Computed values

Measurements on bulk MgO (magnesia, Fm-3m) find a band gap of 7.8 eV. When the (001) surface of MgO (Fm-3m) (8.3 Å film) is calculated with PW91, the computed lowest direct bandgap is 3.547 eV.

When HfTiN (Pmn2$_1$) is calculated with MACE-MPA-0 (machine-learned potential), the Voigt–Reuss–Hill shear modulus is 95.80 GPa, the E$_{Hill}$ is 246.3 GPa, the ν$_H$ is 0.285, the longitudinal wave velocity of the polycrystalline aggregate is 5.781 km/s, the speed of sound (shear waves, polycrystal) is 3.168 km/s and the θ$_D$^el is 437.0 K.

We ran PET-OMat-S (machine-learned potential) on the (001) surface of rock-salt LuBi (Fm-3m) (9.2 Å film) and found that its surface energy σ is 0.46 J/m2.

When a sheet of SnPtS$_2$Se$_2$ (P2/m) (1L) is calculated with LDA, the VBM depth below vacuum is 6.12 eV.

When the (10$\bar{1}$0) surface of Mn$_3$FeTe$_4$ (P$\bar{3}$m1) (film 7.1 angstroms in thickness) is calculated with optB88-vdW (remark: doubtful: it includes the strain energy of another functional's geometry), the surface energy σ is 0.61 J/m2.

We ran PBEsol on the (100) surface of GaAlO$_3$ (Pmn2$_1$) (film 7.7 angstroms in thickness) and found that its mean nearest-neighbour distance is 1.733 angstrom, its vertical distance between the film's topmost and bottommost nuclei is 7.188 angstrom and its min. internuclear distance is 1.686 angstrom.

When a (010) film of NbV (film thickness ~14 Å, {110}-oriented with respect to the parent cubic axes, Ti in place of the outermost V) is calculated with PBEsol, the density of states N(E) averaged over approximately E$_F$ ± 0.2 eV is 1.546 states/eV per atom.

We ran SevenNet-0 (machine-learned potential) on bismuth on the tellurium site (BiTe) in HfSTe (P3m1) (1/9 substitution) (remark: doubtful: it includes the strain energy of another functional's geometry) and found that its ΔE$_{sub}$ is 1.55 eV.